Simulation summary

Task: estimate the r²SCAN result for PbSrTl₂I₆ (#12).
Answer: energy relative to the composition-weighted average of TlPbI₃ and TlSrI₃ in their Cmcm forms 1.217 meV atom⁻¹

Task: estimate the PBE0@PBE result for a two-dimensional crystal of Bi₄S₃Se₃ (#6) (2-layer stack) (remark: doubtful).
Answer: valence band maximum below the vacuum level 6.10 eV

Q: What does GGA-PBEsol give for VNbTiN₃ (#5)?
A: The N(E) within ~0.4 eV of EF is 0.564 states/eV per atom.

Q: What does SCAN give for the Se_Te defect (next to 2 Bi and 1 Sb) in a sheet of BiSbTe₃ (1 out of 12) (remark: doubtful)?
A: The valence band maximum below the vacuum level is 5.46 eV.

Task: estimate the GGA-PBEsol result for the Va_Ge⁰ defect (site 1 of 3) in Sn₂Si₃Ge₅ (#119) (30-atom supercell).
Answer: average outward displacement of the defect's nearest neighbors -0.371 Å and greatest distance moved by any host atom 0.419 Å

Task: estimate the GGA-PBEsol result for the Si_Sb defect (next to 1 Al and 3 Ga) in AlGa₅Sb₆ (#21) (x_Si = 16.7%).
Answer: unit cell dimension a 6.038 Å, lattice parameter b 18.09 Å, cell length c 6.009 Å, average distance from the dopant site to its 4 nearest neighbors 2.426 Å and change in average atomic volume -4.600 %

Q: What does GGA-PBEsol give for the (100) face of orthorhombic MnCaO₃ (5.3 Å slab) (remark: not the ground state)?
A: The valence band maximum below the vacuum level is 5.08 eV.

Task: estimate the r²SCAN+D3(BJ) result for the (100) face of AlIn₄P₂As₃ (#119) (8.4 Å slab).
Answer: E_vac − E_CBM 3.89 eV

Task: estimate the PBE+D3(BJ) result for MgGeBr6 (R3).
Answer: E_form -1.09 eV per atom

Task: estimate the RPBE result for Ga substituting for Al in NbAl12 (Im-3) (1 in 24) (remark: doubtful: it includes the strain energy of another functional's geometry).
Answer: substitution energy E_sub 0.05 eV

Q: What does optB86b-vdW give for Pt₂RhIrO₈ (#71)?
A: The N(E) within ~0.4 eV of EF is 0.575 states/eV per atom, the spin polarization P close to the Fermi level is -0.15 % and the max. atomic spin moment ms is 0.085 Bohr magnetons.

Task: estimate the GGA-PBEsol result for the (001) surface of CoPtGeSi (P21) (11.0 Å film).
Answer: N(E) within ~0.2 eV of EF 0.433 states/eV per atom

Q: What does GGA-PBEsol give for the P_Ga⁰ defect (site 3 of 3) in Ga₃AlB₂P₆ (#6) (24-atom supercell) (remark: doubtful)?
A: The net spin magnetisation per cell is 0.148 Bohr magnetons and the max. atomic spin moment ms is 0.024 Bohr magnetons.

Task: estimate the MACE-MPA-0 (machine-learned potential) result for the Sb_Sn defect (next to 3 Si and 1 Sn) in SiSn (#156) (1 out of 12).
Answer: substitution energy E_sub 0.18 eV

Q: What does r²SCAN give for HfMoCN (P3m1)?
A: The mean atomic volume is 11.2 Å³/atom.

Task: estimate the GGA-PBE result for AgCuBr2 (R3m).
Answer: mean atomic volume 27.2 Å³/atom

Task: estimate the GGA-PBE result for the (11-20) surface of AgGaO2 (P3m1) (8.0 Å film) (remark: doubtful: the cells may differ in a second way, such as a distortion that only some of them made, so their differences needn't come from the stated change).
Answer: E_vac − E_CBM 5.32 eV

Q: What does LDA give for the (110) face of Al₂RhIr (#123) (10.5 Å slab)?
A: The E_vac − EF is 5.24 eV.

Q: What does LDA give for CuCaP (#194) (remark: doubtful)?
A: The N(E) within ~0.4 eV of EF is 0.138 states/eV per atom.

Q: What does GGA-PBE give for the Va_Ta⁰ defect in a sheet of MoTaS₂Se₂ (36-atom supercell)?
A: The thickness d from the bottommost to the topmost atom is 3.394 Å, the average outward displacement of the defect's nearest neighbors is -0.087 Å and the greatest distance moved by any host atom is 0.210 Å.

Q: What does LDA give for a two-dimensional crystal of 2H-WTe₂ (2-layer stack)?
A: The valence band maximum below the vacuum level is 4.92 eV.

Q: What does Stillinger-Weber (force field) give for Zn₂SeTe (#156)?
A: The elastic constant C44 is 28.31 GPa, the Poisson's ratio (Voigt–Reuss–Hill average) is 0.316, the longitudinal acoustic velocity (polycrystalline average) is 4.722 km s⁻¹, the transverse elastic wave velocity in the polycrystal is 2.448 km s⁻¹ and the Debye temperature ΘD from the average sound velocity is 276.6 K.

Q: What does GGA-PBEsol give for a (11-20) film of MgZnO2 (about 8 Å thick ({110} on the underlying cubic axes), with Cu for the outermost Zn)?
A: The E_vac − E_CBM is 4.53 eV.

Task: estimate the GGA-PBEsol result for the (001) surface of MnFeGaAs (P21) (14.1 Å film).
Answer: N(E) within ~0.2 eV of EF 0.791 states/eV per atom, spin polarization P close to the Fermi level -30.87 % and max. atomic spin moment ms 2.630 Bohr magnetons

Q: What does revPBE give for Ti₃ZrS₄O₄ (#8) (remark: doubtful: it includes the strain energy of another functional's geometry)?
A: The energy relative to the composition-weighted average of ZrTi₃O₈ and ZrTi₃S₈ in their Cm forms is 19.41 meV atom⁻¹.

Q: What does HSE03 give for the (010) face of GeSiN₂O (#8) (4.5 Å slab)?
A: The E_vac − E_CBM is 5.43 eV.

Q: What does r²SCAN give for the (001) surface of Nb2VSi6 (C222) (6.5 Å film)?
A: The N(E) within ~0.2 eV of EF is 0.858 states/eV per atom.

Task: estimate the LDA (VWN) result for the (11-20) surface of δ-AuSn (P63/mmc) (6.5 Å film).
Answer: N(E) within ~0.4 eV of EF 0.586 states/eV per atom

Task: estimate the vdW-DF-C09 result for a (10-10) film of NiZnSn2 (about 7 Å thick).
Answer: E_vac − EF 4.13 eV

Q: What does r²SCAN give for the (10-10) face of InSc₂N₃ (#164) (11.1 Å slab)?
A: The calculated minimum direct band gap is 0.534 eV.

Q: What does SCAN give for wurtzite SiC?
A: The calculated max. energy gap near EF is 2.676 eV and the calculated HOMO-LUMO gap is 2.676 eV.
Experiment gives it a band gap of 3.3 eV (2H).

Task: estimate the GGA-PBE result for a thin film exposing the (110) face of HgTe (around 7 angstroms thick, outermost tellurium swapped out for sulfur).
Answer: valence band maximum below the vacuum level 5.58 eV